Calculated properties

Ba2HfO6Pb [R-3, no. 148] / r2SCAN / ω_max(Γ) without LO-TO splitting 745 cm⁻¹ / dominant Raman peak position (700–1400 cm⁻¹ window) 745 cm⁻¹ / Raman scattering efficiency of the strongest peak in the 700–1400 cm⁻¹ range 927.0 10⁻⁹ per cm and steradian / Raman efficiency summed over all non-longitudinal modes between 700 and 1400 cm⁻¹ 927.0 10⁻⁹ per cm and steradian / peak area of the strongest Raman mode in the 700–1400 cm⁻¹ region normalized to the area of the entire spectrum 74 %